DFT results

Mg_5/β-Si$_3$N$_4$(10$\bar{1}$0) with surface NH$_2$ and NH densities of 4.5 and 4.5 nm⁻², respectively (most favorable stacked or standing-up configuration) was studied in r2SCAN+rVV10, where its minimum intra-cluster Mg-Mg bond length equals 2.84 Å, its shortest distance to a surface N atom equals 2.17 Å, its m$_s$ of the cluster (Hirshfeld, net) equals 0.0 μ_B and its E$_{adh}$, frozen free-cluster reference (positive = bound) equals 2.55 eV.